At the r²SCAN level, a neutral C interstitial (C_i) in TiMo6Al (C2/m, #12) (24-atom cell) shows a displacement d_max of the most displaced host atom of 0.373 Å.